DFT results

r2SCAN-D4//ωB97X-D3(BJ) run on production of NH2⁻ plus TeBr by dissociative attachment of a free electron to vapor-phase TeBr(NH2) (remark: not checked against measurements) finished: 0 K thermochemical threshold energy = 1.64 eV
one-shot HSE06 on r2SCAN+rVV10 orbitals and geometries run on vacuum-separated HfO2 (100) slab containing 8 cation planes and constructed from the tetragonal structure (space group P42/nmc), each surface loses 3 O per 37 Å² cell and gains 2 F per O lost, hkl referred to a 3.6 × 3.6 × 5.2 Å cell (remark: not checked against measurements; it may have no barrier to the lower form; only metastable) finished: surface formation energy (mean of both faces, relative to the crystal and free HF and H2O at 0 K) = -0.8 J/m², relative energy (references: monoclinic P21/c bulk, free HF and free H2O, 0 K) = -71.2 meV per cation
r2SCAN+rVV10 run on perovskite CaTiO3 containing 1 Ca vacancy and 2 interstitial H per 8 formula units, most stable configuration found, fully relaxed, P1 symmetry, pseudocubic a ≤ b ≤ c (remark: this method missed its lab check; the cell is polar, so this may be a frozen ferroelectric's response) finished: ω_soft (E ∥ a) = 99 cm^-1, soft phonon frequency for polarization along b = 117 cm^-1, frequency of the soft mode polarized along c = 223 cm^-1, soft-mode fraction of the ionic dielectric constant along a = 0.28, fractional soft-mode contribution to ε_ion along b = 0.14, fractional soft-mode contribution to ε_ion along c = 0.13
r2SCAN on r2SCAN+rVV10 geometries run on N in place of O at the 180° domain wall on (010) in polar orthorhombic (Pca21) Hf0.5Zr0.5O2, with the tetragonal pattern reversed and the polar layers in register, which is locally Pbca, cations ordered in planes that alternate along c, charge -1, defect at (0.25, 0.75, 0.25) of the non-polar parent's cell, 3-fold O site, one defect per 53 Å² of wall, wall moving with oxygen crossing the cation plane (remark: not checked against measurements) finished: domain-wall motion barrier without the defect, for the same wall area = 0.774 eV
r²SCAN run on a-InZnO (In:Zn = 2:1), Zn atom (neighbours O at 1.92, 1.96 and 1.97 Å; H at 1.72 Å; nearest metal In at 3.05 Å; 1.72 Å from the defect) at interstitial H (charge -1; as H on metal; nearest metals Zn at 1.7 Å, In at 1.8 Å, Zn at 3.0 Å, In at 3.2 Å and In at 3.3 Å) (remark: not checked against measurements; a learned potential made the glass; usually not the lowest form at this charge; without the cell's charged background, about 0.2 eV higher per unit of positive charge; with the core hole its sign may differ) finished: initial-state contribution to the Zn 1s binding energy shift from the average over Zn atoms in the defect-free film = 0.45 eV, initial-state contribution to the Zn 1s binding energy shift, referenced to the same atom with no defect present = 0.28 eV
ωB97M-V//ωB97X-D3(BJ) run on gaseous AlCl2(thf), name: dichloro(tetrahydrofuran)aluminium (remark: not checked against measurements) finished: adiabatic EA (anion relaxes to weakly associated fragments) = 1.64 eV
PBE0-D3(BJ) run on gas-phase reaction La(OiPr)3 → La(OH)(OiPr)2 + propene finished: absolute wavenumber of the transition state's imaginary normal mode = 1104 cm^-1, interatomic distance between carbon and hydrogen in the transition state, for the bond that breaks = 1.656 Å, interatomic distance between oxygen and carbon in the transition state, for the bond that breaks = 1.576 Å, r‡(O···H), forming = 1.089 Å
r2SCAN-D4//ωB97X-D3(BJ) run on gas-phase dissociative electron attachment e⁻ + GeEtCl3 → GeEtCl2⁻ + Cl (remark: not checked against measurements) finished: 0 K thermochemical threshold energy = 1.23 eV
LAK + Landauer transport run on W at the Σ5 (210)[001] symmetric tilt grain boundary in fcc Rh, substitutional solute on the Rh site, 6.19 atoms nm⁻² (remark: the same calculation in r2SCAN missed its lab check on pure metals' clean boundaries; may not be converged) finished: excess specific resistance relative to the clean boundary = 0.502 fΩ m², area-normalized resistance = 0.804 fΩ m², mean reflection coefficient for electrons = 65.6 %, area-normalized Landauer conductance = 0.8161 ×10¹⁵ S/m²
CCSD(T)//ωB97X-D3(BJ) run on IrHCl2 + Cl⁻ channel of DEA to gaseous IrHCl3 (remark: not checked against measurements) finished: 0 K thermochemical threshold energy = -1.22 eV
r2SCAN+rVV10 run on amorphous InGaZnO4 with 12.0 HCl nm⁻² adsorbed on the clean surface, removal of one surface atom as InCl3(g), simulation cell with a 1.16 nm² cross-section parallel to the surface (remark: not checked against measurements; a rebuilt layer, which a real surface needn't reach; an upper bound; one patch of a glass that a learned potential made) finished: energy of removal at the most favourable site found, using surface ligands where any are needed = 2.22 eV
GGA-PBEsol run on W_5 cluster on bare TaN(100) with a distorted cubic structure of the substrate, most favorable stacked or standing-up configuration (remark: a soft, vacancy-free slab, unlike the real crystal) finished: shortest intracluster W–W distance = 2.51 Å, shortest distance to a surface N atom = 2.03 Å, net Bader charge of the cluster = 0.49 e, net spin magnetization of the cluster by Hirshfeld partitioning = 0.0 μ_B, metal–support adhesion energy of the whole cluster, with the free cluster held in its adsorbed shape (positive if bound) = 13.53 eV
r2SCAN+rVV10 run on beta-Si3N4 (0001) with 6.0 OH and 6.0 NH groups per nm², reaction EtOH → OEt* + H* (by O-H scission, opening one of the surface's Si-N bonds; EtOH = ethanol), cell footprint 1.50 nm² (remark: the slab has a lower form) finished: partial charge of the reacting Si atom at the transition state from Bader analysis = 3.24 e, partial charge of the reacting N atom at the transition state from Bader analysis = -2.26 e, partial charge of the reacting O atom at the transition state from Bader analysis = -1.32 e, partial charge of the reacting H atom at the transition state from Bader analysis = 0.59 e
transition-state theory on r2SCAN+rVV10 run on Cu2O(100) with bridging OH at an areal density of 5.6/nm², standing in for copper's native oxide, TiCl4 adsorbed, cell footprint 1.43 nm² (remark: not checked against measurements; includes a rearrangement of the surface) finished: Arrhenius activation energy of molecular desorption at 250 °C = 1.23 eV, log10(ν_des / s⁻¹) for desorption of the intact molecule at 250 °C = 16.6, lg(k_des/s⁻¹), molecular desorption, T = 150 °C = 1.8, lg(k_des/s⁻¹), molecular desorption, T = 250 °C = 4.7, lg(k_des/s⁻¹), molecular desorption, T = 350 °C = 6.6, lg(k_des/s⁻¹), molecular desorption, T = 450 °C = 7.9
r²SCAN run on O vacancy holding one H in amorphous In-Ga oxide (In:Ga = 1:2), one H–Ga bond (1.63 Å) and one H–In bond (2.03 Å), first O neighbour of H at 2.55 Å, defect in the 0 charge state (remark: a learned potential made the glass) finished: Bader charge of H = -0.46 e
rev-vdW-DF2 run on Ta(CH3)Cl* dissociation to TaCl* + CH3* on TaSi2(10-12)-Si (remark: this method puts whole depositions too far uphill) finished: ΔrE for separately adsorbed species = -0.47 eV